Computed values

Compound & Space group & System & Theory & Remark & Result \\
\hline
ordered Si$_{0.5}$Sn$_{0.5}$ & Fmmm, no. 69 & neutral tin antisite on the silicon site, simulation box of 48 atoms & r2SCAN meta-GGA & - & DOS within ~0.4 eV of E$_F$ 0.099 states/eV per atom \\
Rh21NiPt2 & Immm & - & r2SCAN meta-GGA & - & DOS within ~0.4 eV of E$_F$ 1.359 states/eV per atom; spin polarization around the Fermi energy 0.56 %; highest spin magnetic moment among all atomic sites 1.055 μ_B; E$_{mix}$ (ref. Rh$_7$Pt and Rh$_7$Ni, both Fm$\bar{3}$m) 2.208 meV atom⁻¹ \\
MgSrBa$_2$O & P4/mmm, no. 123 & potassium replacing barium, 1/12 substitution & HSE03 & - & DOS within ~0.4 eV of E$_F$ 0.650 states/eV per atom \\
Al$_4$Ni$_3$Pt & I4/mmm, no. 139 & neutral nickel vacancy (next to 8 Al, 5 Ni and 1 Pt), simulation box of 32 atoms & r2SCAN meta-GGA & - & DOS within ~0.4 eV of E$_F$ 0.413 states/eV per atom \\
copper germanium telluride & Fdd2, no. 43 & neutral germanium vacancy, simulation box of 24 atoms & r²SCAN+SOC & - & DOS within ~0.4 eV of E$_F$ 0.450 states/eV per atom \\
1T-niobium disulphide & P$\bar{3}$m1, no. 164 & platinum replacing niobium, 1/9 substitution & HISS & - & DOS within ~0.4 eV of E$_F$ 0.327 states/eV per atom \\
Cu$_2$CaSi & P6$_3$/mmc, no. 194 & platinum replacing copper, 1/16 substitution & AM05 & - & DOS within ~0.4 eV of E$_F$ 0.364 states/eV per atom \\
TiWO$_4$ & I$\bar{4}$m2, no. 119 & nitrogen replacing oxygen (next to 2 Ti and 1 W), 5% N doping & HSE06 hybrid DFT & doubtful: the cells may differ in a second way, such as a distortion that only some of them made, so their differences needn't come from the stated change & DOS within ~0.4 eV of E$_F$ 0.153 states/eV per atom \\
HfTi3Mo4C8 & P-1 & N substituting for C (site 2 of 3), 1 in 24 & DFT (PBEsol) & - & DOS within ~0.4 eV of E$_F$ 0.314 states/eV per atom \\
RuNb$_2$B$_2$ & P4/mnc, no. 128 & gallium replacing boron, 1/16 substitution & HSE06 hybrid DFT & - & DOS within ~0.4 eV of E$_F$ 0.398 states/eV per atom \\
A15 InNb$_3$ & - & aluminum replacing indium, 1/8 substitution & r2SCAN meta-GGA & - & DOS within ~0.4 eV of E$_F$ 1.228 states/eV per atom \\
GaScMg & P31m, no. 157 & neutral gallium vacancy (next to 6 Mg and 3 Sc), simulation box of 27 atoms & HSE06 hybrid DFT & - & DOS within ~0.4 eV of E$_F$ 0.326 states/eV per atom \\
In$_6$N$_2$P$_3$Sb & Pm, no. 6 & - & OFR2 & - & DOS within ~0.4 eV of E$_F$ 0.099 states/eV per atom \\
Ga$_7$Pt$_2$Sc & I4/mmm, no. 139 & - & r2SCAN meta-GGA & - & DOS within ~0.4 eV of E$_F$ 0.257 states/eV per atom \\
Rh$_5$Ru$_4$ & I4/mmm, no. 139 & palladium replacing rhodium (next to 8 Rh and 4 Ru), 1/15 substitution & rVV10 & - & DOS within ~0.4 eV of E$_F$ 1.018 states/eV per atom \\
Ti3Mo4RuN8 & Cm & neutral N vacancy (site 3 of 8), 32-atom cell & HISS & - & DOS within ~0.4 eV of E$_F$ 0.199 states/eV per atom \\